Computed values

Formula, Space group, Case, Method, Remark, Result
gas-phase dissociative ionization e⁻ + GeCl4(PMe3) → GeCl3(PMe3)⁺ + Cl + 2 e⁻, -, -, ωB97M-V//ωB97X-D3(BJ), not checked against measurements, thermochemical onset at 0 K 8.96 eV
gaseous WCl5(SMe2), -, name: pentachloro(dimethyl sulfide)tungsten, binary-encounter-Bethe (BEB) theory on Hartree-Fock orbitals with an ωB97M-V threshold, not checked against measurements; its ionization threshold is unsure; Hartree-Fock's electronic state may differ from DFT's, "σ_ion (total, electron impact, 10 eV) 0.138 Å²; σ_ion (total, electron impact, 12 eV) 0.446 Å²; σ_ion (total, electron impact, 15 eV) 3.06 Å²; σ_ion (total, electron impact, 20 eV) 9.61 Å²; σ_ion (total, electron impact, 30 eV) 18.8 Å²; σ_ion (total, electron impact, 50 eV) 26.3 Å²"
amorphous In-Ga-Zn oxide (In:Ga:Zn = 3:1:2), -, "O atom (bonded to 2 In and 2 Zn; 3.98 Å from the defect) at interstitial H (charge -1; as H on metal; nearest metals Zn at 1.7 Å, In at 2.0 Å, Ga at 2.9 Å, Zn at 2.9 Å and Zn at 3.2 Å)", HSE06 on r2SCAN geometries, such values missed their lab check; a learned potential made the glass; usually not the lowest form at this charge, ¹⁷O NMR quadrupolar coupling parameter C_Q 2.00 MHz
free pair of neutral rhodium and rhenium atoms, -, "lowest electronic state found, relative to the separate atoms", scalar-relativistic MP2, "not checked against measurements; lacks spin-orbit coupling, which matters here; far from CCSD(T), as second order isn't enough", V(r = 1.5 Å) 14.28 eV; V(r = 1.6 Å) 6.246 eV; V(r = 1.8 Å) -1.099 eV
elementary step CH3C(C)C(C)CHCHCC* + O* → CH2C(C)C(C)CHCHCC* + OH* on Ru(0001), -, -, RPBE//rev-vdW-DF2, -, activation energy relative to the separately adsorbed reactants 1.45 eV
amorphous ternary oxide containing indium and gallium in a mole ratio of 1 to 2, -, "Ga atom (neighbours O at 1.85, 1.89, 2.04 and 2.08 Å; H at 1.63 Å; nearest metal Ga at 3.00 Å; 1.63 Å from the defect) at an O vacancy holding one H (charge -1; as H on metal; the missing O was bonded to 2 In and 2 Ga; nearest metals Ga at 1.9 Å, Ga at 2.4 Å, In at 2.5 Å, In at 2.6 Å and In at 2.7 Å)", HSE06 on r2SCAN geometries, "such values missed their lab check; a learned potential made the glass; metals trap two of the electrons, and in HSE06 such forms are almost never as stable as charge +1", ⁷¹Ga C_Q -21.0 MHz; quadrupole asymmetry parameter η 0.45
cubic copper, Fm-3m, "Zr_Cu-H_i pair, 108-site supercell, 3.13 Å apart, sharing 3 host neighbours, H beside 6 Cu", PBEsol on rescaled r2SCAN geometries, not checked against measurements, Eb (positive if bound) -0.106 eV
free pair of neutral tin and thallium atoms, -, "lowest electronic state found, head-on collision, by centre-of-mass energy", scalar-relativistic MP2, not checked against measurements, distance of closest approach at 300 eV 1.034 Å
Si-C bond-breaking step in wet etching of low-k SiCOH (modeled by the Si(OH)3-CH3 cluster) by HF in water, -, "3 further explicit waters, etchant at 1 mol/L, associative path", ωB97M-V/SMD//B3LYP-D4, this method missed its lab check, "effective activation Gibbs energy at 25 °C (maximum rise above the lowest preceding minimum, reactants included) 161.0 kJ mol⁻¹; log10 of the Eyring rate constant per bond (s⁻¹) at 25 °C and 1 M etchant -15.4; common logarithm of the per-bond second-order rate constant k2 in L mol⁻¹ s⁻¹ (Eyring theory, 25 °C, infinite dilution) -15.4"
Al, Fm-3m, "randomly placed P atoms on Al sites, 12.0 per 100 lattice sites", DFT-PBEsol, -, Fermi-level DOS per atom 0.39 states/(eV atom)
"CO adsorbed on 4H-SiC(0001), with one OH on each top Si atom", -, "coverage 1.02 per nm², intact", ωB97M-V//r2SCAN+rVV10, not checked against measurements; an idealized termination, adsorption energy (negative if bound) -0.14 eV
clean (100) surface of TiN, -, "reaction MoOF4 → MoOF3* + F* at a full inhibitor layer of butanethiol (bound by BuSH → C4H9S* + ½ H2; 5.6 per nm²), less one molecule per cell,, 1.78 nm² cell", r2SCAN+rVV10, "not checked against measurements; the inhibitors move aside, over an unknown barrier; the reference layer relaxed to a lower form", reaction energy from the separated reactants to the adsorbed products -2.35 eV
gas-phase dissociative electron attachment e⁻ + SiMeCl2 → SiCl2⁻ + CH3, -, -, CCSD(T)//ωB97X-D3(BJ), not checked against measurements, thermochemical onset at 0 K 0.83 eV
electron-attachment-induced fragmentation of vapor-phase InClI2 into InClI⁻ and neutral I, -, -, ωB97M-V//ωB97X-D3(BJ), not checked against measurements, thermochemical onset at 0 K -0.77 eV
polar orthorhombic (Pca21) HfO2 with Pb on 3.12% of the cation sites and compensating vacancies on 1.56% of the O sites, -, "stress-free, one quasi-random Hf31PbO63 cell, single domain, axis 1 the long one and 3 along the polarization as counted from fluorite", DFT (LDA), not checked against measurements, stiffness coefficient C44 92 GPa; stiffness coefficient C55 95 GPa; stiffness coefficient C66 130 GPa
pristine W(110), -, "reaction Mo(C6H6)2 → C12H11Mo* + H* (by C-H scission) at a full inhibitor layer of acetic acid (bound by AcOH → C2H3O2* + ½ H2; 7.4 per nm²), less one molecule per cell,, 1.48 nm² cell", optB88-vdW//r2SCAN+rVV10, not checked against measurements; a higher saddle may lie on the way; a lower path may exist; a spectator ligand has slipped on or left its metal; a structure isn't fully relaxed, "TS energy relative to separated reactants 3.99 eV; increase in TS energy caused by the inhibitor, relative to the uninhibited surface, each at its best site 6.85 eV"
RhCl(CO)2* on Al/Rh-terminated RhAl(110) precovered with 11.9 H*/nm², -, 1.01 nm² cell, r2SCAN+rVV10//rev-vdW-DF2, the same calculation in rev-vdW-DF2 missed its lab check on clean surfaces, adsorption energy E_ads (negative = bound) -3.24 eV
dissociation of adsorbed HCO into CH* and O* on Al-terminated θ-CuAl2(001), -, -, harmonic transition-state theory on RPBE//rev-vdW-DF2, -, "log10 k_fwd (s⁻¹) at 200 °C 6.3; log10 k_fwd (s⁻¹) at 300 °C 7.5; log10 k_fwd (s⁻¹) at 400 °C 8.4; common logarithm of the rate constant of the back reaction in s⁻¹ per site, at 300 °C and unit coverages -9.2"
gaseous Rh(MeCp)(chd), -, "chd: 1,3-cyclohexadiene", PBE0-D3(BJ), -, electric dipole moment 0.49 D; highest occupied molecular orbital energy -5.53 eV; calculated ε_LUMO − ε_HOMO 5.29 eV; ZPE 622.9 kJ mol⁻¹; standard molar entropy at 298 K 451 J/(mol K)
zinc-blende ZnS, F-43m, "vacancy of Zn, in its lowest form at each charge", DD-r2SCAN, not checked against measurements, "one third of the trace of the isotropic elastic dipole tensor, Tr(P)/3, in the -2 charge state with the Fermi energy at the valence-band edge (positive if the defect expands the lattice) -4.1 eV"
"amorphous mixed oxide of indium, gallium and zinc in the atomic proportions 1:3:6", -, "Ga atom (neighbours O at 1.84, 1.85 and 1.86 Å; nearest metal Zn at 2.62 Å; 3.08 Å from the defect) with the most spin in its sphere at an O vacancy holding one H (charge 0; as H on metal; the missing O was bonded to 2 Ga and 2 Zn; nearest metals Zn at 1.8 Å, Zn at 2.2 Å, Ga at 2.7 Å, Ga at 3.1 Å and Ga at 3.4 Å)", LAK on r2SCAN geometries, a learned potential made the glass; this form is never the stable one in HSE06, atomic s spin population ρs in the PAW sphere 0.118 electrons; α minus β p-electron population in the atom's PAW sphere 0.105 electrons; atomic d spin population ρd within the PAW radius 0.009 electrons
"amorphous Si3N4 with 4.3 NH2 and 4.3 NH per nm², with adsorbed SiH4", -, "coverage 0.86 per nm², intact", CCSD(T)-corrected RPA+rSE//r2SCAN+rVV10, "not checked against measurements; one small patch, and a learned potential made the glass; the surface is metastable, as it has a lower form", adsorption energy (negative if bound) -0.32 eV
H-terminated Ge(110) (apart from the reaction site), -, "band of the Ge-Si stretch of SiH3 bonded to Ge (one mode per cell) at the reacting site after the step SiH4(g) → SiH3* + H* (at two bonded surface atoms (bare Ge and bare Ge)), 1.4 nm² cell", DFT-PBEsol, the product may have lower forms, harmonic normal-mode frequency 332 cm⁻¹
the aqueous cleavage of the Sn-N bond of Sn(OH)3-NHSn(OH)3 (a cluster model of the oxidised surface of a nitride of Sn) by H3PO4, -, "3 further explicit waters, etchant at 1 mol/L, a path on which the metal first binds the new group", r2SCAN-D4/SMD//B3LYP-D4, "this method missed its lab check; includes the metal's uptake of water; the metal may hold too few waters; forms with a further bridge, which can be much lower, were left out", "ΔG(separated reactants → reactant complex) at 25 °C -85.7 kJ mol⁻¹; Gibbs free energy of the first transition state (Sn-O bond formation) relative to the separated reactants at 25 °C -73.9 kJ mol⁻¹; Gibbs energy with respect to the infinitely separated reactants of the intermediate with the bond intact and a new group other than water coordinated to the metal at 25 °C -137.5 kJ mol⁻¹; G_rel of the product complex (25 °C, reference: infinitely separated reactants) -107.0 kJ mol⁻¹"
reaction Si(SiH3)F2(g) → SiF2(g) + SiH3(g), -, -, CCSD(T)//ωB97X-D3(BJ), not checked against measurements, bond dissociation energy (BDE) at 0 K 1.15 eV
"amorphous mixed oxide of indium, gallium and zinc in the atomic proportions 2:1:1", -, "Zn atom (neighbours O at 1.84, 1.87 and 1.98 Å; nearest metal Zn at 2.87 Å; 2.41 Å from the defect) at an O vacancy (charge +2; the missing O was bonded to 2 In, 1 Ga and 1 Zn; nearest metals In at 2.1 Å, Zn at 2.4 Å, Ga at 2.4 Å, In at 2.7 Å and In at 3.5 Å)", r2SCAN ΔSCF, "not checked against measurements; a learned potential made the glass; the structure isn't a minimum in HSE06; without the cell's charged background, about 0.2 eV higher per unit of positive charge", "Zn 2p chemical shift in binding energy, referenced to the average of all Zn sites in the defect-free film 0.56 eV"
gas-phase dissociation ZnCl(hmds) → ZnCl + hmds, -, hmds: bis(trimethylsilyl)amido, ωB97M-V//ωB97X-D3(BJ), not checked against measurements, bond dissociation energy (BDE) at 0 K 3.94 eV
HfZrO4, Pc, "F on O's site next to N on O's site, polar orthorhombic phase, Hf and Zr in alternate (001) planes, charge -2, on the O site with 2 Zr at 2.04 to 2.16 Å and 1 Hf at 2.13 Å and the O site with 2 Hf at 2.12 to 2.24 Å and 2 Zr at 2.15 to 2.26 Å", DFT (r2SCAN), -, Bader effective charge of an individual O atom at a distance of 4.1 Å from the defect center -1.35 e; Bader effective charge of an individual Hf atom at a distance of 4.5 Å from the defect center 2.37 e; Bader effective charge of an individual Zr atom at a distance of 5.4 Å from the defect center 2.48 e; Bader effective charge of an individual O atom at a distance of 6.6 Å from the defect center -1.31 e
fragmentation pathway [InH(OH)]⁺ → In(OH) + [H]⁺ (gas phase), -, -, ωB97M-V//ωB97X-D3(BJ), not checked against measurements, ΔE of dissociation at 0 K 7.27 eV
amorphous InGaZnO4 surface with an OH density of 6.9 nm⁻², -, "reaction OH* + BuSH → SBu* + H2O (BuSH = butanethiol), 1.16 nm² cell, gas at 10 Pa", transition-state theory on HSE06-D3(BJ)//r2SCAN+rVV10, r2SCAN+rVV10 missed its lab check on sticking probabilities; one patch of a glass that a learned potential made; the slab has a lower form, "log10 of the net turnover frequency in s⁻¹ at 150 °C, neglecting competing reactions 4.4; log10 of the net turnover frequency in s⁻¹ at 250 °C, neglecting competing reactions 4.3; log10 of the net turnover frequency in s⁻¹ at 350 °C, neglecting competing reactions 3.8; log10 of the net turnover frequency in s⁻¹ at 450 °C, neglecting competing reactions 3.3"
MoBr2(ads) → MoBr(ads) + Br(ads) on the Mo(110) surface, -, -, rev-vdW-DF2, this method puts whole depositions too far uphill, reaction energy at infinite separation of the adsorbed species -0.09 eV
a free-standing (111) film of 5 cation layers cut from cubic P-43m ZrO2, -, with 1 HF taken up on each face per 45 Å² cell, PBEsol on r2SCAN+rVV10 geometries, not checked against measurements, energy of the parent bulk crystal relative to the bulk monoclinic (P21/c) phase 100.1 meV per cation